DFT results

r²SCAN run on BiPO4 (bismuth phosphate) (space group Cmcm), (011)-oriented surface (remark: perhaps lowered by a distortion) finished: surface energy γ = 0.50 J/m2